Crystal  Symmetry  Functional  Remark  B/G  Speed of longitudinal sound waves [km/s]  S-wave velocity VS [km/s]  Debye sound velocity vD [km/s]  TD [K]  Minimum lattice thermal conductivity κ_min [W m⁻¹ K⁻¹]
monoclinic Ag2ZnSiO4  Pc  r2SCAN  -  6.16  4.80  1.76  1.99  253  0.84
trigonal YScAu2Ge2  P3m1  r2SCAN  metallic, and in good metals electrons carry most of the heat  2.10  4.30  2.32  2.59  285  0.68